Simulation summary

[transition-state theory on optB88-vdW//r2SCAN+rVV10] a-SiO2 (F coverage: 4.1 nm⁻²), MoOCl4 adsorbed, 1.45 nm² supercell, gas pressure 10 Pa (remark: not checked against measurements; one patch of a glass that a learned potential made; the slab has a lower form): log10(θ) at adsorption-desorption equilibrium for the intact molecule, 250 °C, reactions ignored = -5.6
[transition-state theory on ωB97M-V//r2SCAN+rVV10] amorphous HfO2 with 6.7 OH/nm², HfCl4 adsorbed on a full inhibitor layer of imidazole (bound by imidazole + OH* → C3H3N2* + H2O; 3.3 per nm²), 1.19 nm² supercell (remark: not checked against measurements; one patch of a glass that a learned potential made; with estimated vibrations): E_a(molecular desorption, 250 °C) in the Arrhenius rate law = 2.33 eV, common logarithm of k_des in s⁻¹ for the molecularly adsorbed species leaving intact at 150 °C = -9.2, common logarithm of k_des in s⁻¹ for the molecularly adsorbed species leaving intact at 250 °C = -3.9, common logarithm of k_des in s⁻¹ for the molecularly adsorbed species leaving intact at 350 °C = -0.3
[r2SCAN+rVV10] bare TiN(100) slab, reaction NiCp2 → C10H9Ni* + H* (by C-H scission, with the H going to the surface's N; NiCp2 = bis(cyclopentadienyl)nickel), 1.16 nm² supercell (remark: this method missed its lab check on barriers; a higher saddle may lie on the way; a lower path may exist; the adsorbed molecule has a nearly broken bond): E_a from the adsorbed state = 1.36 eV
[r2SCAN+rVV10] clean Ru(10-10), reaction MoOCl4 → MoOCl3* + Cl*, 0.92 nm² supercell (remark: other bonds change too; r2SCAN+rVV10's magnetism here may be an artefact): d_TS(Mo–Cl) of the bond cleaved in the reaction = 3.34 Å, lower limit of the transition-state imaginary frequency = 68 cm^-1, ZPE correction to the transition-state energy, relative to the separated reactants = -0.01 eV
[transition-state theory on rev-vdW-DF2//r2SCAN+rVV10] clean W(110), reaction ZrCp(NMe2)3 → C11H22N3Zr* + H* (by C-H scission; ZrCp(NMe2)3 = (cyclopentadienyl)tris(dimethylamido)zirconium) at a full inhibitor layer of (dimethylamino)trimethylsilane (bound by SiMe3(NMe2) → SiC5H14N* + ½ H2; 2.0 per nm²), less one molecule per cell,, 1.48 nm² supercell, gas pressure 10 Pa (remark: not checked against measurements; an unconfirmed saddle; with estimated vibrations): Arrhenius activation energy at 250 °C, relative to the adsorbed state = 0.42 eV, log10 of the rate constant from the adsorbed state in s⁻¹ at 250 °C = 9.0, log10(k_rev/s⁻¹) at 250 °C = 6.3, log10 of the reaction probability at 250 °C = 0.0
[optB88-vdW//r2SCAN+rVV10] bare Cu(111), Co(CO)3(NO) adsorbed on a full inhibitor layer of aniline (bound by aniline → C6H6N* + ½ H2; 5.4 per nm²), 1.48 nm² cell (remark: not checked against measurements): adsorption energy for molecular (undissociated) adsorption, negative if favourable = -0.39 eV